{"formula": "MgF2 (magnesium fluoride)", "sg": "Pa-3, cubic", "xc": "DFT-r2SCAN", "largest ω_LO among the polar modes [cm-1]": 608}
{"formula": "CsGd2Ag3Se5", "sg": "Cmcm, orthorhombic", "xc": "r2SCAN+rVV10 and PBEsol", "largest ω_LO among the polar modes [cm-1]": 189}
{"formula": "C2H5CdN3O5S", "sg": "P-1, triclinic", "xc": "r2SCAN and r2SCAN+rVV10", "largest ω_LO among the polar modes [cm-1]": 3505}
{"formula": "Sc3CrS6", "sg": "R-3, rhombohedral", "xc": "r2SCAN and HSE06", "largest ω_LO among the polar modes [cm-1]": 409}
{"formula": "Zn2CoO4", "sg": "P4122, tetragonal", "xc": "r2SCAN+U and HSE06", "largest ω_LO among the polar modes [cm-1]": 687}
{"formula": "Rb4CdCl6", "sg": "R-3c, rhombohedral", "xc": "r2SCAN and r2SCAN+rVV10", "largest ω_LO among the polar modes [cm-1]": 212}
{"formula": "åkermanite-type Sr2CuSi2O7", "xc": "r2SCAN and HSE06", "largest ω_LO among the polar modes [cm-1]": 1070}
{"formula": "ordered Cs0.5Li0.5F", "sg": "C2/c, monoclinic", "xc": "DFT-r2SCAN", "largest ω_LO among the polar modes [cm-1]": 588}
{"formula": "Sr4Al6O12Te", "sg": "I-43m, cubic", "xc": "DFT-r2SCAN", "largest ω_LO among the polar modes [cm-1]": 937}
{"formula": "BaCuO2 (barium cuprate)", "sg": "Cmcm, orthorhombic", "xc": "PBEsol+U", "largest ω_LO among the polar modes [cm-1]": 608}
{"formula": "SnGe2Se3", "sg": "P3m1, trigonal", "xc": "r2SCAN and r2SCAN+rVV10", "largest ω_LO among the polar modes [cm-1]": 202}
{"formula": "beta-MnO2", "sg": "P42/mnm", "xc": "r2SCAN+U and HSE06", "largest ω_LO among the polar modes [cm-1]": 832}
{"formula": "K3V5O14", "sg": "P31m", "xc": "DFT-r2SCAN", "largest ω_LO among the polar modes [cm-1]": 1056}
{"formula": "RbCr5S8", "sg": "C2/m, monoclinic", "xc": "r2SCAN and HSE06", "largest ω_LO among the polar modes [cm-1]": 396}
{"formula": "reznitskyite (CaMgVO4F)", "xc": "DFT-r2SCAN", "largest ω_LO among the polar modes [cm-1]": 941}
{"formula": "BaZnCl4", "sg": "Pnna", "xc": "r2SCAN and r2SCAN+rVV10", "largest ω_LO among the polar modes [cm-1]": 317}
{"formula": "KFeMo2O8", "sg": "C2/c", "xc": "r2SCAN+U and HSE06", "largest ω_LO among the polar modes [cm-1]": 981}
{"formula": "BaGeB2Se6", "sg": "P1", "xc": "DFT-r2SCAN", "largest ω_LO among the polar modes [cm-1]": 628}
{"formula": "spinel magnesium gallate", "sg": "Fd-3m, cubic", "xc": "DFT-r2SCAN", "largest ω_LO among the polar modes [cm-1]": 709}
{"formula": "MnCrTi(PO4)3", "sg": "R3c, rhombohedral", "xc": "r2SCAN+U and HSE06", "largest ω_LO among the polar modes [cm-1]": 1281}
{"formula": "MgNiSiO4 olivine", "xc": "r2SCAN+U and HSE06", "largest ω_LO among the polar modes [cm-1]": 1065}
{"formula": "Th2S3-type titanium sesquioxide", "xc": "r2SCAN+U and HSE06", "largest ω_LO among the polar modes [cm-1]": 694}
{"formula": "BaYAgTe2Se", "sg": "Cmcm", "xc": "r2SCAN and r2SCAN+rVV10", "largest ω_LO among the polar modes [cm-1]": 192}
{"formula": "ZnMn2F6", "sg": "P42/mnm, tetragonal", "xc": "r2SCAN+U and HSE06", "largest ω_LO among the polar modes [cm-1]": 501}